DFT results

CdInSbTe (space group R3m), O on Sb's site, in the growth that favours it most; r2SCAN+rVV10 with HSE06 band edges; formation energy with Fermi level in mid gap: 2.08 eV
stannite Ag2CdSnS4, hydrogen interstitial, defect formation energy minimized over growth conditions; r2SCAN+rVV10 with HSE06 band edges; formation energy with Fermi level in mid gap: 1.03 eV
B1 strontium monoselenide, selenium self-interstitial, defect formation energy minimized over growth conditions; r2SCAN+rVV10 with HSE06 band edges; formation energy with Fermi level in mid gap: 1.88 eV
cubic ZnBe3Se4 (zinc beryllium selenide) (space group P-43m, cubic), cerium-on-zinc substitution, defect formation energy minimized over growth conditions; r2SCAN with HSE06 band edges; formation energy with Fermi level in mid gap: 3.35 eV